We ran Boltzmann equation in r2SCAN on orthorhombic MnGe2O6 in Pnnm (temperature: 300, grain: 20) and found that its mean phonon Γ/ω at room temperature (r2SCAN BTE) is 0.83 % and its fraction of the phonon thermal conductivity carried by interband tunneling at room temperature (r2SCAN BTE) is 1.82 %.

We ran r2SCAN+rVV10 on the (013) facet of orthorhombic Pa3C (protactinium carbide) in Immm and found that its WF is 3.44 eV.

When trigonal Hf2O (hafnium oxide) in P-31m is calculated with r2SCAN, the line resistivity at 8 nm linewidth and 300 K (square cross-section, r2SCAN) is 36.2 uOhm cm.

We ran strained cells' stresses (r2SCAN) on orthorhombic tricalcium diantimonide in Pnma (temperature: 900, bands: hse06, carriers: holes, doping: 19) and found that its longitudinal modulus used as AMSET input is 70 GPa.